{"formula": "AlIn2N2As", "sg": "P3m1", "xc": "r²SCAN", "remark": "without LO-TO splitting", "highest optical phonon frequency at Γ [cm-1]": 731}
{"formula": "CuTaGeSi", "sg": "P4/nmm", "xc": "SevenNet-l3i5 (machine-learned potential)", "bulk modulus B [GPa]": 168}
{"formula": "SnSi6C", "sg": "P3m1", "xc": "PBEsol", "DOS near EF (about ±0.2 eV) [states/eV per atom]": 0.187}
{"formula": "Ti3Ru", "sg": "Immm", "xc": "r2SCAN+SOC", "DOS near EF (about ±0.2 eV) [states/eV per atom]": 1.006, "average band velocity magnitude at EF [10⁵ m/s]": 2.727}